Calculated properties

r2SCAN predicts that a defect pair of a Ba-for-Hf substitution and a La-for-Hf substitution in baddeleyite-type HfO2 has a binding energy (positive if they attract) (Ba_Hf(-2) + La_Hf(-1) → Ba_Hf–La_Hf(-3)) of -0.08 eV.